Simulation summary

AuGa3 (space group Amm2), +3% shear strain between [010] and [100] / r2SCAN / N(E) within ~0.2 eV of E_F 0.335 states/eV per atom / average Fermi velocity 10.89 10⁵ m/s
NbWS4 (space group P-6m2), -1% biaxial strain in the (0001) plane / LAK / N(E) within ~0.2 eV of E_F 0.407 states/eV per atom
NbTi4N5 (space group C2/m, No. 12), ε_biax = +2% in the (010) plane / r2SCAN / N(E) within ~0.2 eV of E_F 0.434 states/eV per atom / total energy per atom referenced to zero strain 13.09 meV per atom / avg. in-plane stress (+ = tension) 10.94 GPa
Ge5Si2C (space group P3m1, No. 156), uniaxially strained by +3% along [11-20] / LDA / N(E) within ~0.2 eV of E_F 0.069 states/eV per atom / total energy per atom referenced to zero strain 7.212 meV per atom / uniaxial tensile stress (negative in compression) 4.181 GPa
Zn2La (space group P6/mmm, No. 191), pressure: 4 GPa / PBEsol / N(E) within ~0.2 eV of E_F 0.704 states/eV per atom / average Fermi velocity 4.611 10⁵ m/s
TiN / LDA / N(E) within ~0.2 eV of E_F 0.392 states/eV per atom / average Fermi velocity 7.440 10⁵ m/s
Sn2Zn3Pt3 (space group Pmm2, No. 25), uniaxially strained by -2% along [100] / PBEsol / N(E) within ~0.2 eV of E_F 0.322 states/eV per atom / total energy per atom referenced to zero strain 0.870 meV per atom / uniaxial tensile stress (negative in compression) -0.797 GPa
Cu2SrAs2 (space group P-3m1, No. 164), ε_biax = -1.2% in the (0001) plane / r2SCAN / N(E) within ~0.2 eV of E_F 0.594 states/eV per atom / total energy per atom referenced to zero strain 1.744 meV per atom / avg. in-plane stress (+ = tension) -1.194 GPa
BiSb3Se2Te4 (space group Imm2, No. 44) / r2SCAN / N(E) within ~0.2 eV of E_F 0.537 states/eV per atom
PbCr2GeO6 (space group P4mm) / LDA / N(E) within ~0.2 eV of E_F 0.405 states/eV per atom / electron spin polarization in an energy window around E_F 99.81 % / max. atomic spin moment m_s 2.033 Bohr magnetons
Al2Zn2Na (space group I4/mmm, No. 139), shear strain of +1.2% between the [001] and [110] directions / LDA / N(E) within ~0.2 eV of E_F 0.372 states/eV per atom / total energy per atom referenced to zero strain 0.295 meV per atom / shear stress 0.394 GPa
CdHf2 (space group I4/mmm, No. 139) / rVV10 / N(E) within ~0.2 eV of E_F 0.677 states/eV per atom / average Fermi velocity 3.450 10⁵ m/s
Pt2CoFe (space group Fm-3m, No. 225) / revPBE (remark: not the ground state) / N(E) within ~0.2 eV of E_F 1.376 states/eV per atom / average Fermi velocity 2.612 10⁵ m/s / electron spin polarization in an energy window around E_F -82.37 % / max. atomic spin moment m_s 3.219 Bohr magnetons
hexagonal MoP, pressure: 4.5 GPa / PBEsol / N(E) within ~0.2 eV of E_F 0.377 states/eV per atom / average Fermi velocity 6.394 10⁵ m/s / directionally averaged bare plasma frequency 5.632 eV / basal-plane Drude plasma energy ħω_p 5.325 eV / intraband plasma frequency ω_p (E ∥ c) 6.201 eV / (ρλ)_avg over directions 10.88 10⁻¹⁶ Ω m²
VN (space group P6_3/mmc, No. 194), ε_biax = -1% in the (0001) plane / r2SCAN / N(E) within ~0.2 eV of E_F 0.442 states/eV per atom / average Fermi velocity 2.758 10⁵ m/s / total energy per atom referenced to zero strain 3.568 meV per atom / avg. in-plane stress (+ = tension) -6.872 GPa
GaVCSn (space group P3m1, No. 156) / PBE / N(E) within ~0.2 eV of E_F 0.604 states/eV per atom / average Fermi velocity 2.634 10⁵ m/s / electron spin polarization in an energy window around E_F 11.79 % / max. atomic spin moment m_s 0.219 Bohr magnetons
β-AlLi (space group Fd-3m, No. 227) / PBEsol+D3(BJ) / N(E) within ~0.2 eV of E_F 0.192 states/eV per atom / average Fermi velocity 5.272 10⁵ m/s
In3NPAs (space group P3m1, No. 156) / PBEsol / N(E) within ~0.2 eV of E_F 0.118 states/eV per atom
ZrSe2 (space group Fm-3m, No. 225) / LDA (remark: doubtful) / N(E) within ~0.2 eV of E_F 0.535 states/eV per atom
Ag3Li2 (space group I4/mmm, No. 139), ε_biax = +2.4% in the (001) plane / revPBE (remark: doubtful: the k-mesh, or the interpolation on it, may be too coarse) / N(E) within ~0.2 eV of E_F 0.282 states/eV per atom
CaGe (space group Cmcm, No. 63), constrained to the CaSi lattice / LDA / N(E) within ~0.2 eV of E_F 0.428 states/eV per atom / average Fermi velocity 4.210 10⁵ m/s
Zn2Y (space group Fd-3m, No. 227), constrained to the HfZn2 lattice / PBEsol / N(E) within ~0.2 eV of E_F 0.559 states/eV per atom / VRH shear modulus G 65.88 GPa / E_VRH 171.1 GPa / elastic stiffness coefficient c11 222.1 GPa / elastic stiffness coefficient c12 101.6 GPa / elastic stiffness coefficient c44 69.90 GPa
Cu5Ni3 (space group P2/m, No. 10) / r2SCAN (remark: doubtful) / N(E) within ~0.2 eV of E_F 0.797 states/eV per atom
Rh / LDA / N(E) within ~0.2 eV of E_F 1.287 states/eV per atom / average Fermi velocity 6.202 10⁵ m/s